According to r2SCAN+rVV10, RuAl(110) on MoC(10−11) (tungsten carbide structure) has an interface separation energy of 4.10 J/m², a Wad (capped at 2γ_metal) of 4.10 J/m², a contact angle of 59 degrees and a metal–substrate distance of 2.11 angstrom.
According to r2SCAN+rVV10, the bcc W(110)/cubic Ge(110) interface (remark: this method failed a lab check: work of separation) has a work of separation per unit area of 3.67 J/m².
At the r2SCAN+rVV10 level, La(111) on V-ended V3Si(001) (A15 structure) shows an interface separation energy of 2.70 J/m², a Wad (capped at 2γ_metal) of 1.70 J/m², a contact angle of 0 degrees and a metal–substrate distance of 1.85 angstrom.
According to r2SCAN+rVV10, Im-3m Ta(110) on P3121 Te(10-10) (remark: this method failed a lab check: work of separation) has a work of separation per unit area of 3.10 J/m².
According to r2SCAN+rVV10, Ti-terminated Ti₃SiC₂(0001) (312 MAX type) with an Ag(111) overlayer has an interface separation energy of 3.22 J/m², a Wad (capped at 2γ_metal) of 2.48 J/m², a contact angle of 0 degrees and a metal–substrate distance of 2.43 angstrom.